Li3RuO4 (space group P2/c), neutral Li vacancy (site 2 of 3), 32-atom cell by r²SCAN → net spin moment of the cell 1 μB, largest spin moment on one atom 1.618 μB